Within PBEsol+U, rhombohedral nickel monoxide (NiO) (R-3m, rhombohedral) is found to have a largest spin moment on one atom of 1.728 μB. In experiments on it, the ordered moment is 1.8 μB (NaCl type, rhombohedrally distorted, for Ni).

anti-NiAs-type niobium(III) nitride (+1% biaxial strain in the (11-20) plane) was studied in HSE06 (remark: without LO-TO splitting), where its highest zone-center phonon equals 676 cm⁻¹.

Within rSCAN, TiTa2Mo (Fm-3m) is found to have a calculated band gap of 0.00 eV.

Within LAK, monoclinic GeSi2Sn (Cc, monoclinic) (+1% uniaxial strain along [001]) is found to have an energy relative to the unstrained cell of 1.015 meV/atom and a uniaxial stress, positive in tension of 1.317 GPa.

Within PBEsol, orthorhombic germanium ditelluride (GeTe2) (Pbcn, orthorhombic) (+6.75% shear strain between [100] and [001]) is found to have an energy relative to the unstrained cell of 9.018 meV/atom and a shear stress of 1.528 GPa.

Within r2SCAN, monoclinic CdCu2SSe3Sn (Cm, monoclinic) (+3% uniaxial strain along [010]) (remark: without LO-TO splitting) is found to have a highest zone-center phonon of 310 cm⁻¹.

Within PET-MAD-S 1.6 (machine-learned potential), rhombohedral Al7As4PSb2 (R3m, rhombohedral) is found to have an elastic constant C44 of 33.08 GPa, a Poisson's ratio (Hill average) of 0.262, a Vickers hardness (empirical estimate) of 5.422 GPa, a longitudinal speed of sound in a polycrystal of 5.469 km/s, a transverse speed of sound in a polycrystal of 3.108 km/s and an elastic Debye temperature of 354.9 K.

Within LDA, tetragonal lanthanum fluoroselenide is found to have a formation energy of -3.14 eV per atom.

Within PBEsol+SOC, tetragonal PdTa (P4/nmm, tetragonal) is found to have a density of states within about 0.2 eV of the Fermi level of 0.556 states/eV per atom and a mean Fermi velocity of 4.361 10⁵ m/s.

Within rVV10, 3R-tantalum disulphide is found to have a density of states within about 0.2 eV of the Fermi level of 0.819 states/eV per atom and a mean Fermi velocity of 2.467 10⁵ m/s.

Within PBEsol+SOC, tetragonal Nb4W (I4/m, tetragonal) is found to have a density of states within about 0.2 eV of the Fermi level of 1.124 states/eV per atom.

hexagonal molybdenum monophosphide was studied in PET-OMAD-S (machine-learned potential), where its formation energy equals -0.76 eV per atom.

Within PBEsol, orthorhombic Ca2PdZn2 (Immm, orthorhombic) is found to have a formation energy of -0.45 eV per atom.

Within optB88-vdW, orthorhombic AuV (Pmma, orthorhombic) is found to have a density of states within about 0.2 eV of the Fermi level of 1.028 states/eV per atom and a mean Fermi velocity of 2.614 10⁵ m/s.

Within PBEsol+DMFT, rhombohedral MoS3SeW (R3m, rhombohedral) is found to have a calculated band gap of 0.92 eV.

Within r2SCAN, hexagonal MoNbPt6 (P-6m2, hexagonal) is found to have a density of 18.26 g/cm³, a mean distance to the nearest neighbour of 2.730 Å, a lattice constant a of 5.543 Å, a lattice constant c of 4.645 Å, a mean distance from Mo to its 12 nearest neighbours of 2.784 Å and a mean distance from Nb to its 12 nearest neighbours of 2.790 Å.